Computed values

r²SCAN gives tetragonal TiCo4Ga3 (No. 139) a B_0 of 178 GPa.
r2SCAN+SOC gives orthorhombic CaGeF4 (No. 38) an energy separation of the spin-split valence bands of 0.00 meV, an energy separation of the spin-split conduction bands of 0.00 meV and a CB spin-splitting coefficient α of 0.07 eV Å.